Q: What does GGA-PBEsol give for NiAs-type titanium monoselenide (-2% equibiaxial strain in (11$\bar{2}$0)) (remark: without LO-TO splitting)?
A: The maximum zone-center phonon frequency (no LO-TO splitting) is 292 cm-1.

Task: estimate the r2SCAN meta-GGA result for Sr2K2NiO2S2 (I4/mmm) (remark: without LO-TO splitting).
Answer: maximum zone-center phonon frequency (no LO-TO splitting) 411 cm-1

Task: estimate the BLYP result for orthorhombic La$_2$Ru$_2$Zn (Immm).
Answer: DOS near E$_F$ (about ±0.2 eV) 0.586 states/eV per atom

Q: What does GLLB-SC give for monoclinic Ba$_4$Cl$_4$ISb (Cm) (uniaxial strain ε = +1.5% along [010])?
A: The theoretical band-gap energy is 3.56 eV.

Task: estimate the r2SCAN meta-GGA result for tetragonal AgGa$_4$LaMg (P4/mmm).
Answer: DOS near E$_F$ (about ±0.2 eV) 0.432 states/eV per atom

Task: estimate the GGA-PBEsol result for rhombohedral CdMg$_2$O$_6$Te (R3).
Answer: K$_0$ 135 GPa

Q: What does vdW-DF2 give for rhombohedral S$_5$SeZr$_3$ (R3)?
A: The atomic volume is 25.5 Å^3/atom.

Task: estimate the r2SCAN meta-GGA result for monoclinic CuIn$_2$ (C2/c).
Answer: DOS near E$_F$ (about ±0.2 eV) 0.311 states/eV per atom, orientationally averaged unscreened plasma frequency 7.971 eV and ρ × λ (directional average) 10.01 10⁻¹⁶ Ω m²

Q: What does HSE06+D3(BJ) give for In2Bi2Se5 (P-3m1) (-1.5% biaxial strain in the (0001) plane)?
A: The theoretical band-gap energy is 0.00 eV.

Task: estimate the r2SCAN meta-GGA result for NaTbO2 (I41/amd) (-0.5% biaxial strain in the (001) plane).
Answer: net magnetization 1.50 μ_B/atom

Q: What does PET-OMAD-S (machine-learned potential) give for MgCdSSe (R3m) (-1.5% biaxial strain in the (0001) plane)?
A: The average lattice thermal conductivity at room temperature is 7.140 W m-1 K-1, the basal-plane (⊥ c) lattice thermal conductivity at room temperature is 7.725 W m-1 K-1, the c-axis lattice thermal conductivity at room temperature is 5.970 W m-1 K-1 and the lattice thermal conductivity (κ$_{xx}$ + κ$_{yy}$ + κ$_{zz}$)/3 at room temperature with one isotope per element is 7.322 W m-1 K-1.

Q: What does GGA-PBEsol give for tetragonal AlBSb$_2$ (P$\bar{4}$m2) (remark: without LO-TO splitting)?
A: The maximum zone-center phonon frequency (no LO-TO splitting) is 535 cm-1.

Task: estimate the GGA-PBEsol result for rhombohedral CdCl$_6$Si (R$\bar{3}$) (remark: without LO-TO splitting).
Answer: maximum zone-center phonon frequency (no LO-TO splitting) 377 cm-1

Task: estimate the AM05 result for orthorhombic MnV$_3$ (Cmmm).
Answer: theoretical band-gap energy 0.00 eV

Q: What does MACE-MPA-0 (machine-learned potential) give for trigonal Cd$_6$SSe$_7$Zn$_2$ (P3m1)?
A: The E$_{form}$ is -0.64 eV/atom.

Task: estimate the DFT-LDA result for orthorhombic AuMoPtTa (Pmmm).
Answer: DOS near E$_F$ (about ±0.2 eV) 0.900 states/eV per atom and ⟨v$_F$⟩ 3.469 10⁵ m/s